DFT results

* hexagonal MgHf2C (P63/mmc), neutral Hf vacancy defect (v_Hf), relative to the pure elements, supercell of 32 atoms: r2SCAN+rVV10 (remark: doubtful: it includes the strain energy of another functional's geometry) formation energy E_f 4.61 eV
* Hf3ZrBi2P2 (P3m1), (11-20) surface, 7.6 Å film: DFT-HSE06 (remark: doubtful: it includes the strain energy of another functional's geometry) specific surface energy 1.52 J m⁻²